Task: estimate the PET-OMat-S+D3(BJ) (machine-learned potential) result for Cs$_{4}$SnPb$_{3}$Br$_{12}$ in No. 229.
Answer: volume 41.1 Å³/atom

Task: estimate the DFT-LDA result for B$_{4}$N$_{3}$P in No. 166.
Answer: volume 10.8 Å³/atom

Task: estimate the SevenNet-0 (machine-learned potential) result for CdSiBi$_{2}$ in No. 122.
Answer: volume 34.9 Å³/atom

Q: What does GFN1-xTB (tight binding) give for ordered AlP$_{0.4}$As$_{0.6}$ in No. 8?
A: The volume is 21.5 Å³/atom.